First-principles data

Formula & System & Theory & Remark & Result \\
\hline
restructured bare (001) surface of monoclinic ZrO2 following exchange of 11.2 oxygen atoms per nm² for 2 F apiece & reaction O(surface) + 2 HF(g) → 2 F(surface) + H2O(g), simulation cell with a 1.07 nm² cross-section parallel to the surface & RPBE//r2SCAN+rVV10 & not checked against measurements; a rebuilt layer, which a real surface needn't reach & mean reaction energy (from zero up to this coverage) -1.29 eV; mean reaction energy (from 8.4 per nm² up to this coverage) -0.78 eV \\
Si(111)(2×2) + 11.7 Cl/nm², adsorbed on the bare adatom–rest-atom surface & reaction HCl(g) → Cl(surface) + 1/2 H2(g), simulation cell with a 1.53 nm² cross-section parallel to the surface & RPBE//r2SCAN+rVV10 & r2SCAN+rVV10 missed its lab check on metals; a rebuilt layer, which a real surface needn't reach & mean reaction energy (from zero up to this coverage) -0.95 eV \\
initially bare W(100), after adsorbing 10.0 F per nm² & reaction F(g) → F(surface), 0.80 nm² cell & r2SCAN+rVV10 & this method missed its lab check; r2SCAN+rVV10's magnetism here may be an artefact & mean reaction energy (from zero up to this coverage) -5.63 eV \\
initially bare hexagonal La2O3(0001), after adsorbing 5.8 HBr per nm² & reaction HBr(g) → HBr(surface, split or whole), 1.20 nm² cell & RPBE//r2SCAN+rVV10 & not checked against measurements; a rebuilt layer, which a real surface needn't reach & mean reaction energy (from zero up to this coverage) -1.34 eV; mean reaction energy (from 3.3 per nm² up to this coverage) -0.95 eV \\
Ge(111), with one H on each top Ge atom, after adsorbing 4.8 H per nm² & reaction 1/2 H2(g) → H(surface), 1.25 nm² cell & r2SCAN+rVV10 & this method missed its lab check on metals; a rebuilt layer, which a real surface needn't reach & mean reaction energy (from zero up to this coverage) 0.22 eV; mean reaction energy (from 3.2 per nm² up to this coverage) 0.13 eV \\
AlN(0001) with a 3:4 F:top-layer Al ratio, after substitution of 1.0 N nm⁻² by 3 F apiece & reaction N(surface) + 3 HF(g) → 3 F(surface) + NH3(g), simulation cell with a 1.00 nm² cross-section parallel to the surface & (RPA+rSE)@PBEsol//r2SCAN+rVV10 & not checked against measurements; a rebuilt layer, which a real surface needn't reach; the polar slab has an unscreened field & mean reaction energy (from zero up to this coverage) -4.39 eV \\
F-covered GaN(10-10) at a coverage of 6.1 F atoms/nm², starting from the clean surface & reaction HF(g) → F(surface) + 1/2 H2(g), simulation cell with a 0.99 nm² cross-section parallel to the surface & rev-vdW-DF2//r2SCAN+rVV10 & not checked against measurements; a rebuilt layer, which a real surface needn't reach & mean reaction energy (from zero up to this coverage) -0.52 eV \\
F-covered ZrN(100) at a coverage of 19.1 F atoms/nm², starting from the clean surface & reaction HF(g) → F(surface) + 1/2 H2(g), simulation cell with a 0.84 nm² cross-section parallel to the surface & r2SCAN+rVV10 & not checked against measurements; a rebuilt layer, which a real surface needn't reach; the slab may be too thin & mean reaction energy (from zero up to this coverage) -1.77 eV \\
initially bare (110)-oriented rutile GeO2 after replacement of 0.9 × 10¹⁴ O atoms/cm² with 2 F per atom removed & reaction O(surface) + F2(g) → 2 F(surface) + 1/2 O2(g), simulation cell with a 1.07 nm² cross-section parallel to the surface & rev-vdW-DF2//r2SCAN+rVV10 & not checked against measurements; sensitive to the slab's thickness & mean reaction energy (from zero up to this coverage) -4.34 eV \\
initially bare Nb(110), after adsorbing 19.6 S per nm² & reaction H2S(g) → S(surface) + H2(g), 0.92 nm² cell & r2SCAN+rVV10 & this method missed its lab check; a rebuilt layer, which a real surface needn't reach & mean reaction energy (from zero up to this coverage) -2.51 eV \\
(0001) face of 4H-SiC with one H on each top Si atom, after adsorbing 3.1 HCl units per nm² & reaction HCl(g) → HCl(surface, split or whole), simulation cell with a 0.98 nm² cross-section parallel to the surface & RPBE//r2SCAN+rVV10 & r2SCAN+rVV10 missed its lab check on metals; a rebuilt layer, which a real surface needn't reach; on the hexagonally stacked one of this polytype's two terraces & mean reaction energy (from zero up to this coverage) -0.16 eV; mean reaction energy (from 2.0 per nm² up to this coverage) -0.25 eV \\
initially bare Cu2O(111) after substitution of 4.8 O per nm², each by 2 Cl & reaction O(surface) + Cl2(g) → 2 Cl(surface) + 1/2 O2(g), simulation cell with a 1.24 nm² cross-section parallel to the surface & rev-vdW-DF2//r2SCAN+rVV10 & not checked against measurements; a rebuilt layer, which a real surface needn't reach & mean reaction energy (from zero up to this coverage) -1.45 eV \\
Br-covered InP(110) at a coverage of 4.1 Br atoms/nm², starting from the clean surface & reaction Br(g) → Br(surface), simulation cell with a 1.47 nm² cross-section parallel to the surface & HSE06//r2SCAN+rVV10 & r2SCAN+rVV10 missed its lab check on metals; a rebuilt layer, which a real surface needn't reach & mean reaction energy (from zero up to this coverage) -2.67 eV \\
tetragonal SrTiO3(001) in a reconstructed, hydroxylated SrO-terminated form with OH shared between two Sr and lattice OH, after Br substitution of 6.6 OH nm⁻² & reaction OH(surface) + 1/2 Br2(g) → Br(surface) + 1/2 O2(g) + 1/2 H2(g), simulation cell with a 1.21 nm² cross-section parallel to the surface & rev-vdW-DF2//r2SCAN+rVV10 & not checked against measurements; a rebuilt layer, which a real surface needn't reach & mean reaction energy (from zero up to this coverage) 1.33 eV \\
initially bare monoclinic WO3(001), after replacing 0.9 O per nm² by 2 Br each & reaction O(surface) + Br2(g) → 2 Br(surface) + 1/2 O2(g), 1.08 nm² cell & rev-vdW-DF2//r2SCAN+rVV10 & not checked against measurements & mean reaction energy (from zero up to this coverage) 1.15 eV \\
initially bare MgO(100) after replacing 2.8 O per nm² with S & reaction O(surface) + 1/2 S2(g) → S(surface) + 1/2 O2(g), simulation cell with a 1.41 nm² cross-section parallel to the surface & rev-vdW-DF2//r2SCAN+rVV10 & not checked against measurements & mean reaction energy (from zero up to this coverage) 2.09 eV \\
initially bare α-Al2O3(1-102), after replacing 4.1 O per nm² by 2 F each & reaction O(surface) + 2 HF(g) → 2 F(surface) + H2O(g), 1.22 nm² cell & RPBE//r2SCAN+rVV10 & not checked against measurements; a rebuilt layer, which a real surface needn't reach & mean reaction energy (from zero up to this coverage) -1.90 eV; mean reaction energy (from 1.6 per nm² up to this coverage) -1.94 eV \\
F/Ru(10-10) with 8.7 F atoms nm⁻² adsorbed on the originally clean surface & reaction F(g) → F(surface), simulation cell with a 0.92 nm² cross-section parallel to the surface & RPBE//r2SCAN+rVV10 & r2SCAN+rVV10 missed its lab check; its electronic state is in doubt; r2SCAN+rVV10's magnetism here may be an artefact & mean reaction energy (from zero up to this coverage) -3.78 eV \\
diamond(100)-(2×1), with one H on each dimer atom, after adsorbing 2.0 O per nm² & reaction 1/2 O2(g) → O(surface), simulation cell with a 1.01 nm² cross-section parallel to the surface & RPBE//r2SCAN+rVV10 & r2SCAN+rVV10 missed its lab check on metals; a rebuilt layer, which a real surface needn't reach & mean reaction energy (from zero up to this coverage) -1.24 eV; mean reaction energy (from 1.0 per nm² up to this coverage) -1.39 eV \\
aminated monoclinic HfO2(001), with 3.8 bridging NH2 and 3.8 bridging OH per nm², after adsorbing 3.8 HF per nm² & reaction HF(g) → HF(surface, split or whole), 1.05 nm² cell & rev-vdW-DF2//r2SCAN+rVV10 & not checked against measurements; a rebuilt layer, which a real surface needn't reach; the starting surface has a lower form & mean reaction energy (from zero up to this coverage) -2.12 eV; mean reaction energy (from 1.9 per nm² up to this coverage) -1.97 eV \\
F-covered GaAs(110) at a coverage of 4.4 F atoms/nm², starting from the clean surface & reaction 1/2 F2(g) → F(surface), simulation cell with a 1.35 nm² cross-section parallel to the surface & HSE06//r2SCAN+rVV10 & r2SCAN+rVV10 missed its lab check on metals; a rebuilt layer, which a real surface needn't reach & mean reaction energy (from zero up to this coverage) -3.36 eV; mean reaction energy (from 3.0 per nm² up to this coverage) -3.11 eV \\